Calculated properties

Task: estimate the PBE result for Si₂GeSn (P3m1, trigonal) ((0001) in-plane biaxial strain of -1%).
Answer: lowest optical phonon at the zone centre (negative if imaginary) 56.92 cm⁻¹

Task: estimate the SevenNet-l3i5 (machine-learned potential) result for HgCdO₂ (R3m, rhombohedral).
Answer: lowest optical phonon at the zone centre (negative if imaginary) 31.52 cm⁻¹

Q: What does MACE-MPA-0 (machine-learned potential) give for Ti₂HF (P4̄m2, tetragonal) (remark: doubtful: it relaxed to a cell whose proportions differ from the given one's by over 8%)?
A: The lowest optical phonon at the zone centre (negative if imaginary) is 179.0 cm⁻¹.

Task: estimate the PBE result for tetragonal lead titanate ((100) in-plane biaxial strain of -2.4%).
Answer: lowest optical phonon at the zone centre (negative if imaginary) 95.97 cm⁻¹, mean electronic relative permittivity 6.354 and long-wavelength refractive index (mean over directions) 2.521
In the lab, unstrained PbTiO3 (P4mm) shows an electronic permittivity of 6.25. In the lab, unstrained PbTiO3 (tetragonal, P4mm) shows a refractive index of 2.75 (at 589 nm).